| formula | space group | case | method | substitution energy [eV] |
|---|---|---|---|---|
| tetragonal Nb₂Pd₉Bi | #123 | Sc_Nb, 1 in 4 | DFT-PBEsol | -2.3 |